Simulation summary

Q: What does MACE-MPA-0 (machine-learned potential) give for Ni₃Co₄Pt₃ in P3m1?
A: The VRH shear modulus G is 93.88 GPa, the Young's modulus E in the Hill approximation is 245.9 GPa, the elastic modulus C11 is 375.7 GPa, the elastic modulus C12 is 171.6 GPa, the elastic modulus C13 is 128.3 GPa and the elastic modulus C33 is 339.3 GPa.

Q: What does PET-OMat-S+D3(BJ) (machine-learned potential) give for ordered Ba₀.₅Sr₀.₂₅Ca₀.₂₅S in P1̄?
A: The VRH shear modulus G is 29.69 GPa, the Young's modulus E in the Hill approximation is 74.27 GPa, the highest Γ-point phonon frequency of the simulation cell is 272.1 cm^-1, the relative energy vs. P2/m ordering is 23.19 meV/atom, the Poisson's ratio (Voigt–Reuss–Hill average) is 0.251 and the speed of sound (longitudinal, polycrystalline) is 4.824 km/s.